rMS-RPBEl predicts that an arsenic-for-nitrogen substitution (site 3 of 7) in Ga6Al2N7P (P3m1) (3.57% As-doped) has a N(E) within ~0.4 eV of E_F of 0.038 states/eV per atom.

LDA gives gamma-TiAl (P4/mmm) a N(E) within ~0.4 eV of E_F of 0.932 states/eV per atom.

r2SCAN+rVV10 gives a tungsten-for-niobium substitution (site 1 of 2) in niobium diselenide (NbSe2) (P6_3/mmc) (25% W-doped) a N(E) within ~0.4 eV of E_F of 0.554 states/eV per atom.

r²SCAN gives a carbon-for-nitrogen substitution (site 2 of 3) in Ti2W3N5 (P-6m2) (substitution level 1/20) a N(E) within ~0.4 eV of E_F of 0.245 states/eV per atom.

PBEsol gives a substitutional scandium impurity in hcp iron (substitution level 1/36) (remark: doubtful: it relaxed to a cell whose proportions differ from the given one's by over 8%) a N(E) within ~0.4 eV of E_F of 1.256 states/eV per atom, a DOS spin polarization near E_F of -1.52 %, a total spin magnetic moment of the cell of 2.689 μB and a maximum local spin moment of 1.032 μB.

r2SCAN+SOC predicts that an aluminum-for-boron substitution (site 2 of 2) in InB4Sb5 (Cm) (substitution level 1/12) has a N(E) within ~0.4 eV of E_F of 0.080 states/eV per atom.

SG4 predicts that Ti3AlC (R-3m) has a N(E) within ~0.4 eV of E_F of 0.690 states/eV per atom.

optB86b-vdW predicts that Be8Hf3Zr (Fmmm) has a N(E) within ~0.4 eV of E_F of 0.615 states/eV per atom.

PBEsol gives a vanadium-for-palladium substitution (11-fold site) in Pd2Ge (P31m) (substitution level 1/18) a N(E) within ~0.4 eV of E_F of 0.343 states/eV per atom, a DOS spin polarization near E_F of 18.16 %, a total spin magnetic moment of the cell of 2.729 μB and a maximum local spin moment of 2.161 μB.

HSE06 predicts that W5MoAlNi (Pmm2) has a N(E) within ~0.4 eV of E_F of 0.454 states/eV per atom, a shear modulus (VRH average) of 151.8 GPa, a modulus of elasticity (Hill average) of 386.9 GPa, a Γ-point frequency of the computational cell's topmost phonon branch of 358.6 1/cm, a mixing energy relative to W5MoAl2 and W5MoNi2 in the P-4m2 structure of -6.968 meV atom⁻¹ and a Poisson's ratio (Voigt–Reuss–Hill average) of 0.274.

r²SCAN predicts that a zinc-for-gallium substitution in ZrGaAl2 (I4/mmm) (substitution level 1/9) has a N(E) within ~0.4 eV of E_F of 0.327 states/eV per atom.

OFR2 predicts that a cadmium-for-gallium substitution in ScGaAl (P-6m2) (substitution level 1/12) (remark: doubtful) has a N(E) within ~0.4 eV of E_F of 0.378 states/eV per atom.

HSE06 gives a neutral native aluminum interstitial in Sc2AgAl2 (P4/mbm) (supercell size: 30 atoms) a N(E) within ~0.4 eV of E_F of 0.444 states/eV per atom.

TM predicts that Sn3SbBi3 (P-1) has a N(E) within ~0.4 eV of E_F of 0.554 states/eV per atom.

PBEsol gives a neutral palladium antisite on the cobalt site in V6CoPd (Pm-3) (supercell size: 32 atoms) a N(E) within ~0.4 eV of E_F of 1.248 states/eV per atom.

TPSS gives B2 NiAl (Pm-3m) a N(E) within ~0.4 eV of E_F of 0.447 states/eV per atom.

HSE06 gives a neutral Ca-on-La antisite (site 1 of 2) in CaLa3Te4 (Cmmm) (32-atom cell) a N(E) within ~0.4 eV of E_F of 0.406 states/eV per atom.

AM05 predicts that NbCoB2 (Pnma) has a N(E) within ~0.4 eV of E_F of 0.542 states/eV per atom.

optB88-vdW gives ZrAuInSn (Pmmm) a N(E) within ~0.4 eV of E_F of 0.425 states/eV per atom.

rev-vdW-DF2 predicts that Fe substituting for Ni in PdNi2Ge4 (R-3m) (1 in 8) has a N(E) within ~0.4 eV of E_F of 0.397 states/eV per atom.

r²SCAN predicts that a neutral interstitial nitrogen atom in TiCuAl4 (I4/mmm) (supercell size: 24 atoms) has a N(E) within ~0.4 eV of E_F of 0.434 states/eV per atom.

r²SCAN predicts that Zr substituting for Sc in LaScP (I4/mmm) (10% Zr) has a N(E) within ~0.4 eV of E_F of 1.100 states/eV per atom.

BEEF-vdW gives NiAs-type PtSn (P6_3/mmc) a N(E) within ~0.4 eV of E_F of 0.348 states/eV per atom.

r²SCAN predicts that Tl substituting for In in InCrO2 (R-3m) (1 in 7) has a N(E) within ~0.4 eV of E_F of 0.214 states/eV per atom, a DOS spin polarization near E_F of 62.58 %, a total spin magnetic moment of the cell of 20.47 μB and a maximum local spin moment of 2.865 μB.